SevenNet-l3i5 (machine-learned potential) gives tetragonal Nb1 O6 Pb1 Sr2 (P4/mmm, No. 123) (remark: without LO-TO splitting) a highest-frequency Γ mode without LO–TO splitting of 610 cm⁻¹. PET-MAD-S 1.6 (machine-learned potential) gives CdZnSe2 (P-4m2) (remark: without LO-TO splitting) a highest-frequency Γ mode without LO–TO splitting of 198 cm⁻¹.